{"compound": "chalcopyrite-type NaPN2", "system": "-0.8% isotropic strain within the (001) plane", "method": "GGA-PBEsol", "E_strain [meV per atom]": 0.961, "mean in-plane stress (negative in compression) [GPa]": -1.694}